Calculated properties

RhNiSi4 (R-3m)
functional: PET-OMat-S (machine-learned potential)
bulk modulus: 153 GPa

NiAuAgIn2 (P3m1)
functional: DFT (PBEsol)
bulk modulus: 105 GPa

ordered Ga0.6Al0.4P0.8Sb0.2 (R3m)
functional: DFT (PBEsol)
bulk modulus: 74 GPa

CuAgSi4P6 (Cm)
functional: SevenNet-l3i5 (machine-learned potential)
bulk modulus: 79 GPa

La4Hf3O12 (R-3)
functional: MACE-MPA-0 (machine-learned potential)
bulk modulus: 146 GPa

TaIrRhZn (I-4m2)
functional: HSE06 hybrid DFT
bulk modulus: 258 GPa

Rh2AgZn3 (Cmmm)
functional: PET-MAD-S 1.6 (machine-learned potential)
bulk modulus: 151 GPa

BaZn2Bi2 (I4/mmm)
functional: HSE06 hybrid DFT
bulk modulus: 43 GPa

ordered CoPTe0.625Se0.375 (P1)
functional: SevenNet-0 (machine-learned potential)
bulk modulus: 110 GPa

Au3Zn (P-6m2)
functional: DFT (PBEsol)
bulk modulus: 156 GPa

Sc5GeS5 (C2/m)
functional: r2SCAN meta-GGA
bulk modulus: 83 GPa

WCoGe (Pnma)
functional: MACE-MPA-0 (machine-learned potential)
bulk modulus: 239 GPa

ordered AgGe0.5Si0.5Te2 (Fmm2)
functional: PET-MAD-S 1.6 (machine-learned potential)
bulk modulus: 34 GPa

Sc8CS4 (R-3m)
functional: MACE-MPA-0 (machine-learned potential)
bulk modulus: 72 GPa

CsAg3Te2 (C2/m)
functional: MACE-MPA-0 (machine-learned potential)
remark: doubtful: it relaxed to a cell whose proportions differ from the given one's by over 8%
bulk modulus: 12 GPa

Ge2Sb3O10 (C2/m)
functional: SevenNet-l3i5 (machine-learned potential)
bulk modulus: 113 GPa

ordered Mg0.25Zn0.25Hg0.5Se0.25Te0.75 (Pmm2)
functional: DFT (PBEsol)
bulk modulus: 44 GPa

ordered Cu4Si0.5Ge0.5 (P4/m)
functional: DFT (PBEsol)
bulk modulus: 160 GPa

CrIr2Zn (P4/mmm)
functional: DFT (PBEsol)
bulk modulus: 268 GPa

Ga2Al6P6BiSb (Cm)
functional: SevenNet-l3i5 (machine-learned potential)
bulk modulus: 63 GPa

Zr2Ge (I4/mmm)
functional: DFT (PBEsol)
bulk modulus: 129 GPa

ordered CaLi4As0.5P1.5 (Pm)
functional: PET-OMat-S (machine-learned potential)
bulk modulus: 43 GPa

WTiC2 (P31m)
functional: MACE-MPA-0 (machine-learned potential)
bulk modulus: 270 GPa

TaPt14Cu (P4/mmm)
functional: EAM (force field)
bulk modulus: 264 GPa

InSiTe3 (C2/m)
functional: MACE-MPA-0+D3(BJ) (machine-learned potential)
bulk modulus: 31 GPa

ZrNbN (P4/nmm)
functional: SevenNet-0 (machine-learned potential)
bulk modulus: 150 GPa

La5RuTe4 (I4/m)
functional: PET-OMAD-S (machine-learned potential)
bulk modulus: 53 GPa

PdPt4Te (Cm)
functional: PET-OMat-S (machine-learned potential)
bulk modulus: 170 GPa

Pb3GeO8 (P2)
functional: r2SCAN meta-GGA
bulk modulus: 154 GPa

Mn2Fe2Co3 (I4/mmm)
functional: MEAM (force field)
bulk modulus: 177 GPa

CaNb2IrPt (Fmm2)
functional: PET-OMAD-S (machine-learned potential)
bulk modulus: 144 GPa

Zr2PdPt3Si4 (C222)
functional: MACE-MPA-0 (machine-learned potential)
bulk modulus: 180 GPa